Cs5RbBr6 [P2/m], uniaxial strain ε = -1.6% along [100] by DFT (PBE) -> atomic volume 41 A^3/atom